Computed values

Task: estimate the r2SCAN+rVV10 result for ZrO2 in the tetragonal P42/nmc structure with La replacing 12.5% of the cations, charge-balanced by vacancies on 3.12% of the O sites (lattice-matched to the polar phase's (111) plane under 0% biaxial strain, own minimum-energy orientation, cation disorder from a single Zr28La4O62 SQS) (remark: the tetragonal cell is distorted, and is tetragonal only on average).
Answer: effective number of nearest neighbors of La 7.6, mean bond length at La sites 2.440 Å, effective number of nearest neighbors of Zr 6.7, mean bond length at Zr sites 2.160 Å, effective number of nearest neighbors of O 3.4 and mean bond length at O sites 2.177 Å

Task: estimate the r2SCAN+rVV10 result for HfO2:La (Pca2₁, 6.25% cation-site substitution, 1.56% of O sites vacant for charge balance) ((001) growth plane, -1% biaxial strain, disorder represented by a single quasi-random Hf30La2O63 supercell).
Answer: effective number of nearest neighbors of La 6.5, mean bond length at La sites 2.381 Å, effective number of nearest neighbors of Hf 6.7, mean bond length at Hf sites 2.122 Å, effective number of nearest neighbors of O 3.3 and mean bond length at O sites 2.126 Å

Task: estimate the r2SCAN+rVV10 result for La,Al-codoped t-Hf0.5Zr0.5O2 (P42/nmc) with 3.12% La and 3.12% Al on the cation sublattice and 1.56% of O sites vacant for charge compensation (unstressed, disorder represented by a single Hf15Zr15LaAlO63 quasirandom cell) (remark: the tetragonal cell is distorted, and is tetragonal only on average).
Answer: effective number of nearest neighbors of La 8.9, mean bond length at La sites 2.517 Å, effective number of nearest neighbors of Hf 6.8, mean bond length at Hf sites 2.143 Å, effective number of nearest neighbors of Zr 6.5 and mean bond length at Zr sites 2.139 Å

Q: What does r2SCAN+rVV10 give for antipolar Pbca-HfO2 with 3.12% of the host cations replaced by lanthanum and 3.12% by niobium (unstressed, disorder represented by a single Hf30LaNbO64 quasirandom cell)?
A: The effective number of nearest neighbors of La is 6.9, the mean bond length at La sites is 2.366 Å, the effective number of nearest neighbors of Hf is 6.8, the mean bond length at Hf sites is 2.135 Å, the effective number of nearest neighbors of Nb is 6.6 and the mean bond length at Nb sites is 2.049 Å.

Q: What does r2SCAN+rVV10 give for Hf0.5Zr0.5O2:La (Pca2₁, 6.25% cation-site substitution, 1.56% of O sites vacant for charge balance) ((111) growth plane, 0% biaxial strain, disorder represented by a single quasi-random Hf15Zr15La2O63 supercell)?
A: The effective number of nearest neighbors of La is 6.5, the mean bond length at La sites is 2.394 Å, the effective number of nearest neighbors of Hf is 6.7, the mean bond length at Hf sites is 2.133 Å, the effective number of nearest neighbors of Zr is 6.5 and the mean bond length at Zr sites is 2.141 Å.

Task: estimate the r2SCAN+rVV10 result for polar orthorhombic (Pca21) ZrO2 with La on 3.12% of the cation sites and Nb on 3.12% of the cation sites (stress-free, one quasi-random Zr30LaNbO64 cell).
Answer: effective number of nearest neighbors of La 6.8, mean bond length at La sites 2.369 Å, effective number of nearest neighbors of Zr 6.7, mean bond length at Zr sites 2.147 Å, effective number of nearest neighbors of Nb 6.3 and mean bond length at Nb sites 2.044 Å

Task: estimate the r2SCAN+rVV10 result for antipolar orthorhombic (Pbca) ZrO2 with La on 6.25% of the cation sites and compensating vacancies on 1.56% of the O sites, with the dopants filling adjacent cation planes in turn, normal to the polar phase's c axis (supercell of Zr30La2O63, σij = 0 for all components).
Answer: effective number of nearest neighbors of La 6.1, mean bond length at La sites 2.365 Å, effective number of nearest neighbors of Zr 6.8, mean bond length at Zr sites 2.150 Å, effective number of nearest neighbors of O 3.4 and mean bond length at O sites 2.154 Å